Simulation summary

A Ga atom (bonded to 4 O; 3.55 Å from the defect) at an O vacancy (charge 0; the missing O was bonded to 3 Ga; nearest metals Ga at 1.4 Å, Ga at 1.7 Å, Ga at 2.5 Å, Ga at 3.3 Å and Ga at 3.4 Å) in a-Ga2O3 was studied in r2SCAN (remark: not checked against measurements; a learned potential made the glass; with the core hole its sign may differ), where its Ga 1s binding energy shift without final-state effects, relative to the Ga average in the defect-free film equals 0.28 eV and its initial-state Ga 1s core-level binding energy shift relative to the same atom in the defect-free structure equals 0.12 eV.
Within r2SCAN, a Ga atom (bonded to 4 O; 3.52 Å from the defect) at an O vacancy holding one H (charge -1; as H on metal; the missing O was bonded to 3 Ga; nearest metals Ga at 1.8 Å, Ga at 1.8 Å, Ga at 2.0 Å, Ga at 3.3 Å and Ga at 3.6 Å) in amorphous indium gallium oxide with an atomic In:Ga ratio of 1:5 (remark: not checked against measurements; a learned potential made the glass; metals trap two of the electrons, and in HSE06 such forms are almost never as stable as charge +1; without the cell's charged background, about 0.2 eV higher per unit of positive charge; with the core hole its sign may differ) is found to have a Ga 1s binding energy shift without final-state effects, relative to the Ga average in the defect-free film of -0.05 eV and an initial-state Ga 1s core-level binding energy shift relative to the same atom in the defect-free structure of 0.10 eV.
A Ga atom (with a share of the trapped electrons; neighbours O at 1.86, 1.86 and 1.88 Å; nearest metal Ga at 2.39 Å; 2.31 Å from the defect) at interstitial H (charge -1; as a hydroxyl; nearest metals Ga at 2.3 Å, Ga at 2.5 Å, Ga at 2.6 Å, Zn at 2.6 Å and In at 2.6 Å) in amorphous In-Ga-Zn-O (In:Ga:Zn = 2:1:2) was studied in r2SCAN (remark: not checked against measurements; a learned potential made the glass; metals trap two of the electrons, and in HSE06 such forms are almost never as stable as charge +1; includes a lasting rearrangement of the glass; without the cell's charged background, about 0.2 eV higher per unit of positive charge; with the core hole its sign may differ), where its Ga 1s binding energy shift without final-state effects, relative to the Ga average in the defect-free film equals 0.06 eV and its initial-state Ga 1s core-level binding energy shift relative to the same atom in the defect-free structure equals 0.34 eV.
Within r2SCAN, a Ga atom (bonded to 5 O; to 4 O without the defect; 2.44 Å from the defect) at an O vacancy holding two H (charge +2; as one H on metal and a hydroxyl; the missing O was bonded to 1 In and 2 Ga; nearest metals Ga at 1.9 Å, In at 2.2 Å, Ga at 2.5 Å, Ga at 2.8 Å and Ga at 3.6 Å) in amorphous indium gallium oxide with an atomic In:Ga ratio of 1:2 (remark: not checked against measurements; a learned potential made the glass; without the cell's charged background, about 0.2 eV higher per unit of positive charge; with the core hole its sign may differ) is found to have a Ga 1s binding energy shift without final-state effects, relative to the Ga average in the defect-free film of -0.12 eV and an initial-state Ga 1s core-level binding energy shift relative to the same atom in the defect-free structure of 0.14 eV.
A Ga atom (bonded to 4 O; 2.82 Å from the defect) at interstitial H (charge -1; as H on metal; nearest metals Zn at 1.7 Å, Ga at 1.8 Å, Zn at 2.6 Å, Ga at 2.7 Å and Zn at 2.7 Å) in amorphous gallium zinc oxide with an atomic Ga:Zn ratio of 1:1 was studied in r2SCAN (remark: not checked against measurements; a learned potential made the glass; usually not the lowest form at this charge; without the cell's charged background, about 0.2 eV higher per unit of positive charge; with the core hole its sign may differ), where its Ga 1s binding energy shift without final-state effects, relative to the Ga average in the defect-free film equals -0.11 eV and its initial-state Ga 1s core-level binding energy shift relative to the same atom in the defect-free structure equals -0.17 eV.
Within r2SCAN, a Ga atom (bonded to 4 O; 3.80 Å from the defect) at interstitial H (charge -1; as a hydroxyl; nearest metals In at 2.4 Å, In at 2.5 Å, In at 2.5 Å, In at 2.9 Å and Ga at 3.2 Å) in amorphous indium gallium oxide with an atomic In:Ga ratio of 2:1 (remark: not checked against measurements; a learned potential made the glass; it may ionize in a larger cell; metals trap two of the electrons, and in HSE06 such forms are almost never as stable as charge +1; includes a lasting rearrangement of the glass; without the cell's charged background, about 0.2 eV higher per unit of positive charge; with the core hole its sign may differ) is found to have a Ga 1s binding energy shift without final-state effects, relative to the Ga average in the defect-free film of -0.11 eV and an initial-state Ga 1s core-level binding energy shift relative to the same atom in the defect-free structure of -0.09 eV.
Within r2SCAN, a Ga atom (bonded to 4 O; 3.98 Å from the defect) at interstitial H (charge -1; as H on metal; nearest metals Zn at 1.6 Å, Ga at 1.8 Å, Ga at 2.4 Å, Ga at 2.8 Å and Ga at 2.9 Å) in amorphous In-Ga-Zn-O (In:Ga:Zn = 1:4:1) (remark: not checked against measurements; a learned potential made the glass; usually not the lowest form at this charge; includes a lasting rearrangement of the glass; without the cell's charged background, about 0.2 eV higher per unit of positive charge; with the core hole its sign may differ) is found to have a Ga 1s binding energy shift without final-state effects, relative to the Ga average in the defect-free film of -0.10 eV and an initial-state Ga 1s core-level binding energy shift relative to the same atom in the defect-free structure of -0.17 eV.
Within r2SCAN, a Ga atom (bonded to 4 O; 3.26 Å from the defect) at interstitial H (charge -1; as a hydroxyl; nearest metals Ga at 2.4 Å, Ga at 2.5 Å, Ga at 2.6 Å, Ga at 3.1 Å and Ga at 3.2 Å) in amorphous Ga-Zn oxide (Ga:Zn = 5:1) (remark: not checked against measurements; a learned potential made the glass; metals trap two of the electrons; includes a lasting rearrangement of the glass; without the cell's charged background, about 0.2 eV higher per unit of positive charge; with the core hole its sign may differ) is found to have a Ga 1s binding energy shift without final-state effects, relative to the Ga average in the defect-free film of 0.22 eV and an initial-state Ga 1s core-level binding energy shift relative to the same atom in the defect-free structure of -0.01 eV.